Calculated properties

An In atom (bonded to 5 O; 3.55 Å from the defect) at an O vacancy holding one H (charge +1; as H on metal; the missing O was bonded to 4 In; nearest metals In at 2.1 Å, In at 2.1 Å, In at 2.4 Å, In at 2.5 Å and In at 3.5 Å) in amorphous In2O3 was studied in r2SCAN (remark: not checked against measurements; a learned potential made the glass; without the cell's charged background, about 0.2 eV higher per unit of positive charge; with the core hole its sign may differ), where its In 1s XPS binding energy shift (initial-state approximation) referenced to the mean of all In sites in the defect-free film equals -0.06 eV and its In 1s binding energy shift without final-state effects, relative to the same atom in the absence of the defect equals 0.00 eV. a vacancy on the Ga site near the interface of SiO2 and GaN (1-100) (in GaN, 4.3 Å from interface 2, bonded to 4 N atoms) was studied in HSE06 (remark: one site in one model; one charge is only metastable; the defect moves or rebonds away from this site; not converged with the cell's size; this method missed its lab check), where its defect transition level (+4/+3) above E_V of GaN equals -0.04 eV, its distance below the GaN CBM of the Fermi level at which charge states +4 and +3 have equal formation energy equals 3.25 eV, its ε(+4/+3) − E_VBM, a-SiO2 equals 1.23 eV and its energy from the +4/+3 transition level up to the amorphous SiO2 CBM equals 6.24 eV. Within r2SCAN, boundary diffusion of Mg along the commensurate (coincidence) Cu(111)/3C-SiC(111) interface, Si termination (coincidence-site match of 13:9 surface cells, θ = 13.9°, SiC strain -1.4%, -1.4%) (remark: this method missed its lab check; an idealized interface) is found to have a segregation energy relative to the most stable site in bulk Cu (negative = favourable) of -0.27 eV. An O atom (neighbours In at 2.05 Å (which has 5 O), Zn at 2.16 Å (5 O), In at 2.28 Å (6 O), In at 2.29 Å (6 O)) in amorphous In-Ga-Zn-O (In:Ga:Zn = 2:1:3) (melt-quench model no. 6, without defects) was studied in r2SCAN (remark: not checked against measurements; a learned potential made the glass), where its O 1s XPS binding energy shift (initial-state approximation) referenced to the mean of all O sites in the defect-free film equals -0.33 eV. thermal ALD of MoSi2 on Si-terminated hexagonal MoSi2(10-11) from Mo((CH3)3CN)2(N(CH3)2)2, then Si3H8 (doses: 10 Pa for 2 s then 100 Pa for 10 s, with 5 s purges) was studied in a mean-field microkinetic model on r2SCAN+rVV10//rev-vdW-DF2 (worse than guessing on published processes) (remark: this model missed its lab check; growth from the precursor alone may be false; the model has no sink for the precursor's carbon, so any that stays limits growth; saturation is unsure, as dense layers rebuild the surface; no growth of MoSi2, with solid SiC favoured; that may be false, as this functional puts deposition too far uphill; a gap in growth may be false, as a full layer can jam in the model), where its net Mo gain per ALD cycle at a substrate temperature of 400 °C equals 0.00 atoms/nm² and its net Si gain per ALD cycle at a substrate temperature of 400 °C equals 0.00 atoms/nm². Within HSE06, the C interstitial near the SiO2/4H-SiC(11-20) interface (0.7 Å into the amorphous SiO2 from interface 2, bonded to 1 C + 1 O at charge +2, bonded to 1 C + 1 O + 1 Si at charge -2) (remark: one site in one model) is found to have a net spin moment of the cell at charge +2 of 0.00 μB, a length of the shortest bond formed by the C atom, with O, charge state +2 of 1.135 Å and a q_IAO(C), charge state +2 of 0.55 e. Within HSE06, the Ga_Mg–V_Mg complex in cubic MgO [Fm-3m] (charge +2, spin 3/2, about C2v symmetry, nucleus: O with 5 Mg at 2.13 to 2.23 Å, with the most spin, mean of 2 alike) is found to have an a_iso(¹⁷O) of -15.0 MHz, a ¹⁷O anisotropic hfi parameter (A∥ − a)/2 of -37.7 MHz, a nuclear quadrupole coupling constant of ¹⁷O of -14.2 MHz, an EFG asymmetry parameter η of 0.01, a net spin within the atom's Voronoi cell of 0.763 electrons and a s-orbital spin population in the atom's PAW sphere of 0.011 electrons. S on N's site next to a vacancy of N in wurtzite GaN [P63mc] (charge +1, spin 1/2, about C1 symmetry, nucleus: Ga with 3 N at 1.93 to 1.95 Å, with the most spin) was studied in PBEsol on HSE06 geometries, where its ⁶⁹Ga quadrupole coupling constant equals 38.5 MHz and its net spin within the atom's Voronoi cell equals 0.146 electrons. Within harmonic transition-state theory on RPBE//rev-vdW-DF2, AlCl3* dissociation to AlCl2* + Cl* over Al-precovered, Al-terminated Al3Ta(110) (17.2 adatoms/nm²) (slab cell with a surface area of 1.4 nm²) (remark: the saddle has no imaginary mode on a rigid slab; may be too fast, as any rise to the separated fragments isn't counted) is found to have a base-10 logarithm of the forward reaction rate constant in s⁻¹ at 200 °C of 10.0, a base-10 logarithm of the forward reaction rate constant in s⁻¹ at 300 °C of 10.5, a base-10 logarithm of the forward reaction rate constant in s⁻¹ at 400 °C of 10.8 and a log10 of the reaction probability per gas-surface collision at 300 °C of -2.2. Within HSE06, a near-interfacial Ge_i defect in a heterostructure of HfO2/SiO2 on Si0.75Ge0.25(001) epitaxially strained to Si (2.3 Å into the amorphous SiO2 from interface 4, the lower (001) face of Si0.75Ge0.25 against SiO2, bonded to 3 O at charge +2, bonded to 1 H + 1 O + 1 Si at charge 0) (remark: one site in one model; the defect moves or rebonds away from this site) is found to have a net spin moment of the cell at charge 0 of 0.00 μB, a length of the shortest bond formed by the Ge atom, with H, charge state 0 of 1.570 Å and a q_IAO(Ge), charge state 0 of 0.12 e. A Br_Si center in diamond cubic Si [Fd-3m] (defect charge +2, spin moment 1 μ_B, 1×10²⁰ defects per cm³, phonon-electron scattering not included) was studied in r2SCAN + T-matrix and Boltzmann transport (remark: this method missed its lab check on dopants that give free carriers; leaves out scattering by the defect's spin or reorientation; rough, as an atom is too loosely held to be harmonic), where its κ_lat at 300 K with boundary scattering (L = 20 nm) equals 12.8 W/(m K), its κ_lat at 300 K with boundary scattering (L = 100 nm) equals 22.5 W/(m K) and its κ_lat at 300 K with boundary scattering (L = 1000 nm) equals 30.5 W/(m K). The O_P–Si_Ga complex in zinc blende GaP (charge 0, Cs symmetry, local vibrational mode: the highest of 6, shared by the defect's Si and O) was studied in PBEsol at r2SCAN's lattice, where its harmonic wavenumber for a supercell of 64 lattice sites with single-k-point sampling equals 842 1/cm.